First-principles data

orthorhombic FeSe2 (pressure: 4 GPa) was studied in hybrid DFT (HSE06), where its theoretical Eg equals 1.52 eV. In experiments on FeSe2 (Pnnm) at ambient pressure, the band gap is 0.9 eV.

2H-LiNbS2 (space group P6_3/mmc, hexagonal) (pressure: 3 GPa) was studied in DFT (PBEsol), where its volumetric change equals -3.162 %.